Calculated properties

## hydroxylated ($\bar{1}$11) surface of monoclinic HfO$_2$ with 2.3 terminal and 2.3 bridging OH groups per nm², surface Hf atom (bonded to 6 O, and to Cl of the adsorbate; 1.8 Å below the adsorbate-free surface's top heavy atom; one of 2 alike) beside intact adsorbed GaCl3, coverage = 0.76/nm2
r²SCAN ΔSCF on r²SCAN+rVV10 geometries results
remark: its lab check passed, but had no case like this; less sure for a transition metal in a compound
Hf 4f7/2 binding energy shift relative to the substrate peak: 0.09 eV
Hf 4f7/2 BE shift from the substrate line (initial-state part only): 0.06 eV
final-state contribution to the Hf 4f7/2 core-level shift relative to the substrate peak: 0.03 eV

## bare Ir(111), Hf atom (bonded to 4 N, and to 2 Ir of the surface) of intact adsorbed Hf(NEtMe)4, coverage 0.63 per nm²
r²SCAN ΔSCF on r²SCAN+rVV10 geometries results
remark: not checked against measurements; less sure for a transition metal in a compound
core-level Hf 4f7/2 binding-energy shift (relative to Hf bonded to 4 N in gaseous Hf(NEtMe)4, after adding the adsorbate-free surface's work function): 0.63 eV
initial-state part of the Hf 4f7/2 shift (relative to Hf bonded to 4 N in gaseous Hf(NEtMe)4, after adding the adsorbate-free surface's work function): 2.61 eV
final-state (screening) part of the Hf 4f7/2 shift (relative to Hf bonded to 4 N in gaseous Hf(NEtMe)4, after adding the adsorbate-free surface's work function): -1.98 eV

## hydroxylated anatase TiO2(001), with 4.7 terminal OH per nm², Hf atom (bonded to 3 N and 5 C) of intact adsorbed HfCp(NMe2)3, coverage 0.78 per nm²
PBEsol ΔSCF on r²SCAN+rVV10 geometries results
remark: not checked against measurements; the real surface's full reconstruction is left out; at best metastable, as a reacted form is lower; less sure for a transition metal in a compound
shift in Hf 4f7/2 binding energy from that of Hf bound to 3 N and 5 C in tris(dimethylamido)cyclopentadienylhafnium vapour: 0.65 eV